Computed values

Be2GeSiP4 (I-4), S on P's site | the study of a defect (r2SCAN, against HSE06's band edges) | ΔHf of the defect at EF = E_VBM + Eg/2 in its most favorable growth limit: 0.96 eV
Cu2AlBS4 (I-4, #82), v_S defect | the study of a defect (r2SCAN, against HSE06's band edges) | ΔHf of the defect at EF = E_VBM + Eg/2 in its most favorable growth limit: 2.67 eV
ordered Mg0.2Cd0.8S (I-4, #82), Na_Cd defect | the study of a defect (r2SCAN+rVV10, against HSE06's band edges, with one trapped carrier's self-interaction removed) | ΔHf of the defect at EF = E_VBM + Eg/2 in its most favorable growth limit: 0.69 eV